crystal, space group, method, K0 [GPa]
Ba4Zr3TiO12, Im-3m, r2SCAN+rVV10, 165
KHf2Se4, P21/m, r2SCAN+rVV10, 36
Sc8In23MoS47Cl, P1, r2SCAN, 80
Zr4MoGe3, I4/mcm, LDA, 160
Mg13RuRh6Cu21In, R3, r2SCAN, 121
Mg8MoCd7GaSn15As32, P1, r2SCAN+rVV10, 57
TaW2Pd, P42/mmc, r2SCAN, 264
Mn2Sc3AlO8, P213, r2SCAN+U, 165
CoIrGa2, P4/mmm, r2SCAN, 197
Mg26BeO27, Fm-3m, r2SCAN+rVV10, 172
KY3Te4, R-3m, r2SCAN+rVV10, 44
CoNiGeAs, Pmn21, r2SCAN, 152
YF3, P-3c1, r2SCAN, 137
Hf5Re12Os12, I-43m, r2SCAN, 329
TaW2B3, Cmcm, r2SCAN, 338
Gd8Hf8O27, P-4m2, r2SCAN, 167
RhZnAl2, Cmme, r2SCAN, 155
Hf2BC, Cmcm, r2SCAN, 218
GaTeCl, Pnnm, r2SCAN+rVV10, 22
BaSr2As2, P-3m1, r2SCAN, 32
Ca2TaSbO7, Imma, r2SCAN, 165
AlCrO3, R-3, r2SCAN, 245
BaSc8As4Se6, P21/m, r2SCAN, 66
Mg3Ni20B6, Fm-3m, r2SCAN, 215